Calculated properties

- spinel nickel indium sulfide: DFT-r2SCAN (remark: doubtful) volume 20.7 Å3/atom
- Ca3SiSe (space group Imma): PET-OMAD-S+D3(BJ) (machine-learned potential) volume 28.7 Å3/atom